DFT (r2SCAN) run on an O vacancy with added N near the interface of amorphous Al2O3 on amorphous InGaZn4O7, 0.7 Å into the amorphous Al2O3 from interface 1 (remark: one site in one model; one charge is only metastable; the same calculation in HSE06 missed its lab check) finished: defect level (0/-1) above E_V of a-InGaZn4O7 = 1.40 eV